MgO (Fm-3m), Li on Mg's site next to N on O's site, charge +1, spin 1/2, about C1 symmetry, nucleus: Mg with 5 O at 2.04 to 2.12 Å and 1 N at 2.32 Å, 2.32 Å from the atom with the most spin, mean of 2 alike / DD-PBE0 on HSE06 geometries (remark: this charge is never the stable one) / ²⁵Mg nuclear quadrupole coupling constant 6.56 MHz / N↑ − N↓ in the atom's Voronoi cell 0.026 electrons